DFT results

Within r²SCAN+rVV10, CaBi2Nb2O9 (Cmc21) is found to have a density ρ of 7.11 g/cm3, an energy above the convex hull of competing phases of -31 meV atom⁻¹ and a cohesive energy (E_coh) of 5.88 eV atom⁻¹.

Na2CuP2O7 (C2/c) was studied in r²SCAN+U, where its density ρ equals 3.09 g/cm3 and its energy above the convex hull of competing phases equals -13 meV atom⁻¹.

In the lab, In2S3 (I41/amd) shows a density of 4.63 g/cm³ and a cohesive energy of 3.45 eV per atom (heats of formation). Within r²SCAN+rVV10, In2S3 (indium(III) sulfide) (Fddd) is found to have a density ρ of 4.78 g/cm3 and a cohesive energy (E_coh) of 3.65 eV atom⁻¹.

Within r²SCAN+rVV10, InGa2Te3 (C2/m) is found to have a density ρ of 5.48 g/cm3, an energy above the convex hull of competing phases of 18 meV atom⁻¹ and a cohesive energy (E_coh) of 3.11 eV atom⁻¹.

Within DFT (r2SCAN), CaPdSi (P21/c) is found to have a density ρ of 4.93 g/cm3, an energy above the convex hull of competing phases of 7 meV atom⁻¹, a cohesive energy (E_coh) of 4.44 eV atom⁻¹ and a D(EF) of 0.37 per eV per atom.

As measured, Sc2O3 (Ia-3) has a cohesive energy of 7.07 eV per atom (heats of formation). As measured, Sc2O3 (cubic, Ia-3) has a density of 3.85 g/cm³. Within DFT (r2SCAN), Sc2O3 (scandia) (R-3c) is found to have a density ρ of 3.93 g/cm3, an energy above the convex hull of competing phases of 38 meV atom⁻¹ and a cohesive energy (E_coh) of 7.12 eV atom⁻¹.

Within DFT (r2SCAN), half-Heusler ZrIrAs is found to have a density ρ of 10.37 g/cm3, an energy above the convex hull of competing phases of -44 meV atom⁻¹ and a cohesive energy (E_coh) of 6.29 eV atom⁻¹.

Within DFT (r2SCAN), MnCo3B4 (Pm) is found to have a density ρ of 7.30 g/cm3, an energy above the convex hull of competing phases of 56 meV atom⁻¹, a cohesive energy (E_coh) of 5.55 eV atom⁻¹ and a D(EF) of 0.44 per eV per atom.

Within r²SCAN+D4, HfAg3 (P4/mmm) is found to have a density ρ of 11.52 g/cm3, an energy above the convex hull of competing phases of 114 meV atom⁻¹ and a D(EF) of 0.58 per eV per atom.

2H delafossite silver aluminate was studied in r²SCAN+U, where its density ρ equals 6.29 g/cm3 and its energy above the convex hull of competing phases equals -59 meV atom⁻¹.

In experiments on TiSe2 (P-3m1), the cohesive energy is 4.49 eV per atom (heats of formation). In experiments on TiSe2 (hexagonal, P-3m1), the density is 5.26 g/cm³. Within r²SCAN+rVV10, TiSe2 (titanium diselenide) (P-6m2) is found to have a density ρ of 5.16 g/cm3, an energy above the convex hull of competing phases of 133 meV atom⁻¹, a cohesive energy (E_coh) of 4.61 eV atom⁻¹ and a D(EF) of 0.18 per eV per atom.

Within DFT (r2SCAN), YMg2In3 (Immm) is found to have a density ρ of 5.26 g/cm3, an energy above the convex hull of competing phases of 123 meV atom⁻¹, a cohesive energy (E_coh) of 2.72 eV atom⁻¹ and a D(EF) of 0.41 per eV per atom.

Within DFT (r2SCAN), Nb12GaSn3 (Pmmm) is found to have a density ρ of 8.74 g/cm3, an energy above the convex hull of competing phases of 19 meV atom⁻¹, a cohesive energy (E_coh) of 5.81 eV atom⁻¹ and a D(EF) of 1.49 per eV per atom.

Within DFT (r2SCAN), Ca2Pd6Be (Fm-3m) is found to have a density ρ of 8.18 g/cm3, an energy above the convex hull of competing phases of -12 meV atom⁻¹, a cohesive energy (E_coh) of 4.27 eV atom⁻¹ and a D(EF) of 0.26 per eV per atom.

When Fe0.2Ni0.8 (alloy, fcc, Fm-3m) is measured, the density is 8.65 g/cm³ (298 K). FeNi4 (I4/m) was studied in DFT (r2SCAN), where its density ρ equals 8.95 g/cm3, its energy above the convex hull of competing phases equals 44 meV atom⁻¹, its cohesive energy (E_coh) equals 4.72 eV atom⁻¹ and its D(EF) equals 1.01 per eV per atom.

Experiment gives Cu2CdSnSe4 (I-42m) a density of 5.78 g/cm³ (tetragonal, calculated from lattice parameters, X-ray). stannite copper cadmium tin selenide (I-42m) was studied in r²SCAN+rVV10, where its density ρ equals 5.79 g/cm3, its energy above the convex hull of competing phases equals 9 meV atom⁻¹, its cohesive energy (E_coh) equals 3.42 eV atom⁻¹ and its D(EF) equals 0.00 per eV per atom.

Within DFT (r2SCAN), Ca8N5 (F-43m) is found to have a density ρ of 2.45 g/cm3, an energy above the convex hull of competing phases of 44 meV atom⁻¹ and a cohesive energy (E_coh) of 4.02 eV atom⁻¹.

Within DFT (r2SCAN), CaMgZnAs2 (P3m1) is found to have a density ρ of 4.23 g/cm3, an energy above the convex hull of competing phases of -2 meV atom⁻¹ and a cohesive energy (E_coh) of 3.18 eV atom⁻¹.

Within DFT (r2SCAN), ordered InTe0.5Se0.5 (R3m) is found to have a density ρ of 5.31 g/cm3, an energy above the convex hull of competing phases of 20 meV atom⁻¹ and a cohesive energy (E_coh) of 2.96 eV atom⁻¹.

Within DFT (r2SCAN), Sr4PdCu3 (Pmm2) is found to have a density ρ of 4.79 g/cm3, an energy above the convex hull of competing phases of 26 meV atom⁻¹, a cohesive energy (E_coh) of 3.06 eV atom⁻¹ and a D(EF) of 0.45 per eV per atom.

BaLaSi2 (Cmcm) was studied in DFT (r2SCAN), where its density ρ equals 4.65 g/cm3, its energy above the convex hull of competing phases equals -19 meV atom⁻¹, its cohesive energy (E_coh) equals 4.51 eV atom⁻¹ and its D(EF) equals 0.20 per eV per atom.

Tl2CuAsO4 (P21) was studied in r²SCAN+U+rVV10, where its density ρ equals 7.75 g/cm3 and its energy above the convex hull of competing phases equals 14 meV atom⁻¹.

Within r²SCAN+rVV10, Y3InO6 (R-3) is found to have a density ρ of 5.52 g/cm3, an energy above the convex hull of competing phases of 9 meV atom⁻¹ and a cohesive energy (E_coh) of 6.69 eV atom⁻¹.

Sc3SiSe2 (Immm) was studied in DFT (r2SCAN), where its density ρ equals 4.33 g/cm3, its energy above the convex hull of competing phases equals -1 meV atom⁻¹, its cohesive energy (E_coh) equals 5.17 eV atom⁻¹ and its D(EF) equals 0.32 per eV per atom.

V12O29 (C2/m) was studied in r²SCAN+U, where its density ρ equals 3.58 g/cm3, its energy above the convex hull of competing phases equals 31 meV atom⁻¹ and its D(EF) equals 0.08 per eV per atom.

Measurements on SiC (zincblende, F-43m) find a cohesive energy of 6.15 eV per atom. Measurements on SiC (α, P63mc) find a density of 3220 kg/m³ (298 K). 10H-silicon carbide (P3m1) was studied in DFT (r2SCAN), where its density ρ equals 3.23 g/cm3, its energy above the convex hull of competing phases equals -294 meV atom⁻¹ and its cohesive energy (E_coh) equals 6.44 eV atom⁻¹.

AlPSe2S2 (P222) was studied in r²SCAN+rVV10, where its density ρ equals 2.86 g/cm3, its energy above the convex hull of competing phases equals 35 meV atom⁻¹ and its cohesive energy (E_coh) equals 3.69 eV atom⁻¹.

As measured, YScO3 (Pnma) has a density of 4.931 g/cm³ (perovskite, from unit-cell volume). orthorhombic perovskite yttrium scandate was studied in DFT (r2SCAN), where its density ρ equals 4.93 g/cm3, its energy above the convex hull of competing phases equals 15 meV atom⁻¹ and its cohesive energy (E_coh) equals 7.19 eV atom⁻¹.

Measurements on Rh (Fm-3m) find a density of 12.44 g/cm³ (fcc, 293 K) and a cohesive energy of 133.1 kcal/mol (heat of atomization). Rh (rhodium metal) was studied in r²SCAN+rVV10, where its density ρ equals 12.58 g/cm3, its energy above the convex hull of competing phases equals 2 meV atom⁻¹, its cohesive energy (E_coh) equals 5.82 eV atom⁻¹ and its D(EF) equals 1.22 per eV per atom.

Within DFT (r2SCAN), TaRu3 (P-6m2) is found to have a density ρ of 13.73 g/cm3, an energy above the convex hull of competing phases of 311 meV atom⁻¹, a cohesive energy (E_coh) of 6.67 eV atom⁻¹ and a D(EF) of 0.95 per eV per atom.

Nd2CoOs3 (R-3m) was studied in DFT (r2SCAN), where its density ρ equals 13.91 g/cm3, its energy above the convex hull of competing phases equals 2 meV atom⁻¹ and its D(EF) equals 0.73 per eV per atom.

Within DFT (r2SCAN), Ta5W (C2/m) is found to have a density ρ of 17.07 g/cm3, an energy above the convex hull of competing phases of 11 meV atom⁻¹, a cohesive energy (E_coh) of 7.99 eV atom⁻¹ and a D(EF) of 1.03 per eV per atom.